Calculations on Nb5Fe4Si4 in I4/m with DFT (PBE) yield a volume of 14.0 Å³ per atom.

Calculations on a sheet of Mg2SnSe6Te with PW91 yield a formation energy of -0.47 eV per atom.